1. YAuAs2 in Cmce: r2SCAN meta-GGA density of states at the Fermi energy including spin-orbit interaction 0.15 per eV per atom
2. TiCu2Au in F-43m, No. 216: r2SCAN meta-GGA density of states at the Fermi energy including spin-orbit interaction 0.74 per eV per atom